First-principles data

formula; space group; method; remark; magnetic moment per atom [μ_B/atom]
NaLi₃Mn₄F₂₀; I4₁/a, #88; r2SCAN+rVV10; -; 0.0
AcO(N3); I4/mmm; r2SCANh; -; 0.0
MnSbO3; Pnma; r2SCAN+U; the magnetic order is undecided; 0.0
Cs₂AlH₃; Cmcm, #63; HSEsol; -; 0.0
V₃Al; Fm3̄m, #225; PBE; -; 0.0
MnCl2; P42/mnm; r2SCAN+U+rVV10; -; 0.0
CrHf₂O₆; P4₂/mnm, #136; PBE; -; 0.2
Zr3Nb2Rh3; P63/mcm; PBE; -; 0.0